First-principles data

mBJ predicts that cristobalite-type BPO4 (I-4, No. 82) (+1.6% (001) biaxial strain, out-of-plane dimension fixed) has a calculated VBM–CBM gap of 10.17 eV.

HSE06@PBE gives ordered Ge1.5Si1.5N4 (P-6, No. 174) (-3% biaxial strain parallel to (0001)) a calculated VBM–CBM gap of 4.85 eV.

PET-OMat-S (machine-learned potential) predicts that Ru5Si3 (Pbam, No. 55) (-0.8% biaxial strain parallel to (001)) has a volume per atom of 13.0 A^3/atom.

PBEsol predicts that HfGe3O8 (Immm) has a mh* (harmonic average over directions) of 1.559 m_0.

r²SCAN predicts that CaMn2Sb2 (P-3m1, No. 164) has a volume per atom of 26.5 A^3/atom.

r²SCAN+rVV10 predicts that ordered MoS0.5SeTe0.5 (P3m1, No. 156) (remark: doubtful: it includes the strain energy of another functional's geometry) has a formation energy per atom of -0.67 eV per atom.

r²SCAN gives Mg2Ga2O5 (P21/m, No. 11) (remark: doubtful: it includes the strain energy of another functional's geometry) a formation energy per atom of -2.47 eV per atom.

optB88-vdW gives LiCuCl2 (P4/mmm, No. 123) a mh* (harmonic average over directions) of 0.892 m_0.